Calculated properties

According to r2SCAN meta-GGA, Ta₇Ir₆ [R3̄m, no. 166] has an absorptive part of the interband relative permittivity at 3 eV of 22 and an absorptive part of the interband relative permittivity at 5 eV of 13.